DFT results

monoclinic AgGaO8Se2 in C2/m, No. 12 was studied in r2SCAN (remark: doubtful), where its hole mass (harmonic mean over directions) equals 4.348 m_e. MgHfIrGa in F-43m was studied in TM, where its hole mass (harmonic mean over directions) equals 0.561 m_e. Within PBEsol, trigonal As2Li2NaY in P-3m1, No. 164 (remark: doubtful: the gap is so narrow that the bands may be inverted) is found to have a hole mass (harmonic mean over directions) of 0.233 m_e. Within PBEsol, In2Ga2AlN5 in R3m is found to have a hole mass (harmonic mean over directions) of 0.276 m_e. rhombohedral AlGaIn3P5 in R3m, No. 160 was studied in r2SCAN, where its hole mass (harmonic mean over directions) equals 0.234 m_e. Within PBEsol, rhombohedral CdPb3S3Se in R3m, No. 160 is found to have a hole mass (harmonic mean over directions) of 0.303 m_e, a shear modulus (Hill average) of 25.33 GPa, a Young's modulus (Hill average) of 67.06 GPa, an elastic constant C11 of 92.06 GPa and an elastic constant C12 of 49.10 GPa. KTlCu2Br3Cl in P1 was studied in HSE06, where its hole mass (harmonic mean over directions) equals 1.460 m_e and its highest zone-centre vibration of the computed cell equals 359.4 cm⁻¹. Within LDA, rhombohedral H2ILu in R-3m, No. 166 is found to have a hole mass (harmonic mean over directions) of 0.229 m_e. Within r2SCAN, tetragonal K2MgP2Sr in P-4m2, No. 115 (remark: doubtful) is found to have a hole mass (harmonic mean over directions) of 4.397 m_e. KSeBiS in Cm was studied in PBEsol, where its hole mass (harmonic mean over directions) equals 0.429 m_e and its highest zone-centre vibration of the computed cell equals 342.1 cm⁻¹. CaAl2SnO6 in R3 was studied in HLE16 (remark: doubtful), where its hole mass (harmonic mean over directions) equals 3.311 m_e. Within mBEEF, Pb3S2Cl2 in C2/m is found to have a hole mass (harmonic mean over directions) of 0.412 m_e. Within WC, rhombohedral AlO3Y in R-3, No. 148 is found to have a hole mass (harmonic mean over directions) of 1.664 m_e. Within MN15-L, hexagonal AgRbTe in P-6m2, No. 187 is found to have a hole mass (harmonic mean over directions) of 0.255 m_e. Y2NBr3 in C2/m was studied in r2SCAN+D3(BJ)-ATM, where its hole mass (harmonic mean over directions) equals 2.908 m_e. rhombohedral HfS6TiZr in R3, No. 146 was studied in HSE06+D3(BJ), where its hole mass (harmonic mean over directions) equals 0.537 m_e.